DFT (PBEsol) predicts that GaCuTa₄ (P4/mcc) has a density of states within about 0.4 eV of the Fermi level of 0.730 states/eV per atom.
HISS predicts that a neutral Pt vacancy (next to 2 Ga, 8 Pt and 2 Y) in YPt6Ga (P4/mmm) (32-atom cell) has a density of states within about 0.4 eV of the Fermi level of 0.406 states/eV per atom.
DFT-LDA gives a neutral indium-on-yttrium antisite in InZn₂Y₂ (P4/mbm) (supercell size: 30 atoms) a density of states within about 0.4 eV of the Fermi level of 0.712 states/eV per atom.
HISS predicts that a neutral palladium-on-hafnium antisite in Pd₆TaHf (P6₃/mmc) (supercell size: 32 atoms) has a density of states within about 0.4 eV of the Fermi level of 0.237 states/eV per atom.
DFT (r2SCAN) gives AuCu6Ga (Amm2) a density of states within about 0.4 eV of the Fermi level of 0.269 states/eV per atom.
DFT (PBEsol) predicts that a neutral Al vacancy in LaZnAl (Pnma) (24-atom cell) has a density of states within about 0.4 eV of the Fermi level of 0.670 states/eV per atom.
hybrid DFT (HSE06) gives a neutral hafnium vacancy (6-fold site) in Hf₃Si₂ (P4/mbm) (supercell size: 30 atoms) a density of states within about 0.4 eV of the Fermi level of 0.498 states/eV per atom.
hybrid DFT (HSE06) gives a neutral nitrogen interstitial defect in Al₄Co₂Ir (R3̄m) (supercell size: 28 atoms) a density of states within about 0.4 eV of the Fermi level of 0.380 states/eV per atom.